Within DFT-r2SCAN, SrCO₃ (R3m) is found to have a heat of formation of -2.43 eV per atom. Measurements on SrCO3 (Pnma) find a formation enthalpy of -279.2 kcal/mol (crystalline). Within r2SCAN+rVV10, Li₂SnS₃ (C2/m) is found to have a heat of formation of -1.07 eV per atom.